Calculated properties

crystal & space group & case & functional & remark & result \\
\hline
Pb2HfTiSe6 & Pmm2, orthorhombic & - & PBE+U & doubtful & mh* (harmonic average over directions) 0.473 m_e \\
CdZnSSe & P3m1, trigonal & +1.5% (11-20) biaxial strain & PBE & - & mh* (harmonic average over directions) 0.283 m_e; strain energy Es 3.215 meV atom⁻¹; average in-plane stress (tensile positive) 1.383 GPa \\